First-principles data

* Ti3CrN4 (space group R-3m), (11-20) surface, 4.5 Å slab: PBEsol mean distance to the nearest neighbour 1.996 Å, distance between the film's outermost nuclei 2.935 Å, shortest distance between two atoms 1.929 Å
* NbTi2Sn2S10 (space group C2/m), isolated sheet, 1-layer: r²SCAN+D3(BJ) mean distance to the nearest neighbour 2.443 Å, height between the outermost atoms 2.909 Å, lattice constant a 3.501 Å, lattice constant b 31.28 Å
* GaVO4 (space group Cmcm), (1 1 0) surface, 13.8 Å slab: HSE06 mean distance to the nearest neighbour 1.716 Å, distance between the film's outermost nuclei 12.36 Å, shortest distance between two atoms 1.599 Å
* Mg2Pt4Pd2B (space group I4/mmm), (1 0 1) surface, 4.6 Å slab: r2SCAN mean distance to the nearest neighbour 2.240 Å, distance between the film's outermost nuclei 2.598 Å, shortest distance between two atoms 2.086 Å